At the DFT-PBEsol level, the band of the N-H stretch of weakly hydrogen-bonded NH bonded to two Si (one mode per cell) at the reacting site after the step O-H* + SiMe3(NMe2) → O-SiMe3* + HNMe2 on OH/NH-terminated β-Si3N4(0001) (6.0 OH nm⁻², 6.0 NH nm⁻²) (slab model with a cell area of 1.5 nm²) (remark: not checked against measurements; the product may have lower forms; rough, from few k-points) shows an infrared intensity (per cell, summed over both in-plane directions) of 38 km/mol.
According to rev-vdW-DF2, the band of the rock of CH3 bonded to C (mixed with the rock of CH2 bonded to C and O; the highest in wavenumber of 3 such; one mode per cell) at the reacting site after the step O-H* + SiMe3(OEt) → O-SiMe2(OEt)* + CH4 on OH-terminated α-cristobalite SiO2(101) with 4.9 single Si-OH groups per nm² (slab model with a cell area of 1.6 nm²) (remark: not checked against measurements; the product may have lower forms) has an infrared intensity (per cell, field normal to the surface) of 0.0 km/mol.
At the DFT-PBEsol level, the band of the symmetric Mo-F stretch of F bonded to Ir and Mo (mixed with the skeletal bend at Mo bonded to five F and Ir; the higher in wavenumber of 2 such; one mode per cell) at the reacting site after the step MoF6 → MoF5* + F* on Ir(111) with no preadsorbed species (slab model with a cell area of 1.0 nm²) (remark: not checked against measurements; the product may have lower forms) shows an infrared intensity (per cell, field normal to the surface) of 1.9 km/mol.
At the r2SCAN+rVV10 level, the band of the antisymmetric N-C stretch of CH3 bonded to N (mixed with the bend of OH bonded to two Al; rock of CH3 bonded to N; one mode per cell) at the reacting site before the step O-H* + O-SiMe2(NMe2)* → (O)2SiMe2* + HNMe2 (earlier: SiMe2(NMe2)2 binds at O-H and loses NMe2 as HNMe2) on OH-terminated α-Al2O3(0001) with 15.3 bridging OH nm⁻² (slab model with a cell area of 1.4 nm²) (remark: not checked against measurements) shows an infrared intensity (per cell, field normal to the surface) of 0.1 km/mol.
According to DFT-PBEsol, the band of the antisymmetric deformation of CH3 bonded to Si (2 modes per cell) at the reacting site after the step SiH3CH3(g) → SiH2CH3* + H* (at the two atoms of one dimer (bare Si and bare Si)) on clean Si(001)-2×1 (2.4 nm² cell) (remark: not checked against measurements; the product may have lower forms) has an infrared intensity (per cell, field normal to the surface) of 3.5 km/mol.
According to DFT-PBEsol, the band of the bend of SiH bonded to two Ge and Si (2 modes per cell) at the reacting site after the step AsH3(g) → AsH2* + H* (at the two atoms of one dimer (bare Si and bare Si)) on clean Si0.25Ge0.75(001) (2 × 1) (slab model with a cell area of 2.5 nm²) (remark: not checked against measurements; the product may have lower forms) has an infrared intensity (per cell, field normal to the surface) of 0.2 km/mol.
At the DFT-PBEsol level, the band of the Hf-N stretch of NH bonded to Ga and Hf (mixed with the Ga-N stretch of NH bonded to Ga and Hf; one mode per cell) at the reacting site after the step N-H* + HfCl4 → N-HfCl3* + HCl on (10-10) surface of GaN with one NH2 group bonded to each outermost gallium and one hydrogen atom to each outermost nitrogen (slab model with a cell area of 1.0 nm²) (remark: not checked against measurements; the product may have lower forms; rough, from few k-points) shows an infrared intensity (per cell, summed over both in-plane directions) of 91 km/mol.
At the DFT-PBEsol level, the band of the Hf-O stretch of OH bonded to two Hf (mixed with the bend of OH bonded to two Hf; antisymmetric Hf-O stretch of O bonded to four Hf; the higher in wavenumber of 2 such; one mode per cell) at the reacting site after the step O-HfCl3* + H2O → O-HfCl2(OH)* + HCl (earlier: HfCl4 binds at O-H and loses Cl as HCl) on hydroxylated monoclinic HfO2(-111), with 2.3 terminal OH and 2.3 bridging OH per nm² (1.3 nm² cell) (remark: not checked against measurements; the product may have lower forms; rough, from few k-points) shows an infrared intensity (per cell, summed over both in-plane directions) of 16 km/mol.
At the rev-vdW-DF2 level, the band of the bend of CH bonded to two C, Pt and Ru (mixed with the C-C stretch of CH bonded to two C, Pt and Ru; the 2nd highest in wavenumber of 8 such; 2 modes per cell) at the reacting site after the step Pt(MeCp)Me3 → C9H15Pt* + H* (Pt(MeCp)Me3 dissociates at a C-H bond of the ring's methyl) on Ru(0001) with no preadsorbed species (slab model with a cell area of 1.0 nm²) (remark: not checked against measurements; the product may have lower forms) shows an infrared intensity (per cell, field normal to the surface) of 2.3 km/mol.
At the DFT-PBEsol level, the band of the symmetric stretch of H bonded to Mo and Si (mixed with the antisymmetric stretch of H bonded to Mo and Si; one mode per cell) at the reacting site after the step SiH2Cl* → SiH2* + Cl* (earlier: SiH2Cl2 dissociates at its bond to Cl) on Mo(110) with no preadsorbed species (slab model with a cell area of 1.1 nm²) (remark: not checked against measurements; the product may have lower forms) shows an infrared intensity (per cell, field normal to the surface) of 6.4 km/mol.
According to rev-vdW-DF2, the band of the rock of CH3 bonded to Sn (the higher in wavenumber of 2 such; 3 modes per cell) at the reacting site before the step O-SnMe3* + H2O → O-SnMe2(OH)* + CH4 (earlier: SnMe4 binds at O-H and loses Me as CH4) on amorphous InGaZnO4 with 6.9 OH per nm² (1.2 nm² cell) (remark: not checked against measurements; one small patch, and a learned potential made the glass) has an infrared intensity (per cell, field normal to the surface) of 23 km/mol.
According to DFT-PBEsol, the band of the bend of OH bonded to Ti (mixed with the Ti-O stretch of OH bonded to Ti; the 4th highest in wavenumber of 4 such; one mode per cell) on hydroxylated anatase TiO2(001) surface (4.7 terminal OH/nm²) (slab model with a cell area of 1.3 nm²) (remark: not checked against measurements; the real surface's full reconstruction is left out; less sure, as it couples to atoms that were held) has an infrared intensity (per cell, field normal to the surface) of 14 km/mol.
According to DFT-PBEsol, the band of the rock of CH3 bonded to N (the 3rd highest in wavenumber of 4 such; one mode per cell) at the reacting site after the step SiMe3(NMe2) → SiMe3* + NMe2* on bare Cu(110) (1.1 nm² cell) (remark: not checked against measurements; the product may have lower forms) has an infrared intensity (per cell, field normal to the surface) of 0.0 km/mol.
According to rev-vdW-DF2, the band of the Zn-O stretch of O bonded to Hf and three Zn (mixed with the motion of the slab's own bonds; one mode per cell) at the reacting site after the step HfCl4 → HfCl3* + Cl* on bare wurtzite ZnO(10-10) (1.3 nm² cell) (remark: not checked against measurements; the product may have lower forms; less sure, as it couples to atoms that were held) has an infrared intensity (per cell, field normal to the surface) of 0.1 km/mol.
According to r2SCAN+rVV10, the band of the rock of CH2 bonded to C and N (mixed with the rock of CH3 bonded to C; 2 modes per cell) at the reacting site after the step Si-H* + Hf(NEtMe)4 → Si-Hf(NEtMe)3* + HNEtMe on Si0.5Ge0.5(100)-(2×1), with one H on each dimer atom (1.2 nm² cell) (remark: not checked against measurements; one random arrangement of the alloy; the product may have lower forms) has an infrared intensity (per cell, field normal to the surface) of 1.0 km/mol.
According to DFT-PBEsol, the band of the N-C stretch of CH3 bonded to N (mixed with the N-C stretch of CH2 bonded to C and N; C-C stretch of CH3 bonded to C; the highest in wavenumber of 3 such; one mode per cell) at the reacting site after the step N-H* + Hf(NEtMe)4 → N-Hf(NEtMe)3* + HNEtMe on (10-10) surface of AlN with one NH2 group bonded to each outermost aluminum and one hydrogen atom to each outermost nitrogen (slab model with a cell area of 0.9 nm²) (remark: not checked against measurements; the product may have lower forms) has an infrared intensity (per cell, field normal to the surface) of 1.9 km/mol.